{"formula": "OH-terminated m-ZrO2(-111) (4.5 bridging OH nm⁻²)", "case": "surface Zr atom (bonded to 6 O, and to I of the adsorbate; 1.6 Å below the adsorbate-free surface's top heavy atom) beside intact adsorbed EtI, coverage 0.75 per nm²", "xc": "PBEsol ΔSCF on r²SCAN+rVV10 geometries", "remark": "its lab check passed, but had no case like this; its calibration, in a metal, may not carry over; less sure for a transition metal in a compound", "Zr 3d5/2 BE (vs. E_vac of the adsorbate-free surface, one-point calibration to experiment) [eV]": 185.55}
{"formula": "the reaction CH3OH* + F* → CH3O* + HF* on Ru(0001) precovered with 11.8 F per nm²", "case": "1.02 nm² cell", "xc": "harmonic transition-state theory on rev-vdW-DF2", "remark": "this method missed its lab check on clean surfaces' barriers; an adsorbed state may be short-lived; only an estimate, as no saddle converged", "log10 of the reverse rate coefficient in s⁻¹ per surface site at 300 °C, for unit coverages of the reacting species": 2.7}
{"formula": "amorphous In-Ga-Zn oxide (In:Ga:Zn = 2:1:3)", "case": "Ga atom (bonded to 4 O at 1.82 to 1.92 Å), defect-free, quenched sample 7", "xc": "r2SCAN", "remark": "such values missed their lab check; a learned potential made the glass", "⁷¹Ga quadrupolar coupling constant C_Q [MHz]": 21.0, "electric field gradient asymmetry parameter": 0.61}
{"formula": "cubic Y2O3", "case": "Ge_Y center, charge 0, spin 1/2, on the Y site with 6 O at a mean 2.28 Å, about C3 symmetry, nucleus: Y with 6 O at 2.27 to 2.32 Å, 5.45 Å from the atom with the most spin, mean of 3 alike", "xc": "PBEsol on HSE06 geometries", "remark": "this charge is never the stable one", "atomic spin population (Voronoi partitioning) [electrons]": 0.001}
{"formula": "reaction Ti(N(CH3)2)3(Cp)* → Ti(N(CH3)2)2(Cp)* + N(CH3)2* on Si-terminated C54-TiSi2(111) precovered with 4.4 I per nm²", "case": "1.82 nm² cell", "xc": "harmonic transition-state theory on r²SCAN+rVV10//rev-vdW-DF2", "remark": "the same calculation in rev-vdW-DF2 missed its lab check on clean surfaces' barriers; the layer rearranges into a higher form than its reference, and a lower one may exist; may be too fast, as any rise to the separated fragments isn't counted", "log10(k_f/s⁻¹) at 200 °C": 0.0, "log10(k_f/s⁻¹) at 300 °C": 2.0, "log10(k_f/s⁻¹) at 400 °C": 3.4, "log10 of the unblocked reaction probability per gas-surface encounter at 300 °C (no blocking by the layer)": -11.3}
{"formula": "Ba/Mo co-substituted Pca2₁ ZrO2 (Ba on 3.12% of cation sites, Mo on 3.12% of cation sites)", "case": "stress-free, one quasi-random Zr30BaMoO64 cell, single domain, axis 1 the long one and 3 along the polarization as counted from fluorite", "xc": "r2SCAN", "remark": "not checked against measurements", "stiffness coefficient C44 [GPa]": 75, "stiffness coefficient C55 [GPa]": 56, "stiffness coefficient C66 [GPa]": 96}
{"formula": "CrO2Cl2 + Si2Cl6 → CrO2(SiCl3)Cl + SiCl4 (silylation, gas phase)", "xc": "CCSD(T)//ωB97X-D3(BJ)", "remark": "not checked against measurements; a species has a lower, rearranged form", "enthalpy of reaction at 298 K [kJ/mol]": -53.0}
{"formula": "Ce:Hf0.5Zr0.5O2 in the antipolar Pbca phase, 12.5 cation% Ce", "case": "clamped to the polar phase's (111) plane at +2% biaxial strain, in its own lowest orientation, one quasi-random Hf14Zr14Ce4O64 cell", "xc": "r²SCAN+rVV10", "remark": "not checked against measurements", "ΔE vs. polar Pca21 film [meV per formula unit]": 2.8}